Calculated properties

interstitial H in amorphous In-Ge oxide (In:Ge = 5:1) | DFT (r2SCAN) (remark: a learned potential made the glass; not checked against measurements; the RPA puts such levels lower in energy; some of its traps are shallow in r2SCAN, and may ionise in a larger cell) | sample-to-sample standard deviation of the ε(+1/-1) charge transition level, each charge state at its most stable site: 0.15 eV